DFT results

formula; system; functional; remark; Zn 2p chemical shift in binding energy, referenced to the average of all Zn sites in the defect-free film [eV]
a-InGaZnO4; "Zn atom (with a share of the trapped electrons; neighbours O at 1.98, 1.99 and 2.17 Å; nearest metal In at 2.57 Å; 1.68 Å from the defect) at an O vacancy (charge 0; the missing O was bonded to 3 In and 1 Zn; nearest metals In at 1.7 Å, Zn at 1.7 Å, In at 2.3 Å, In at 2.6 Å and Ga at 3.6 Å)"; r2SCAN ΔSCF; "not checked against measurements; a learned potential made the glass"; 0.51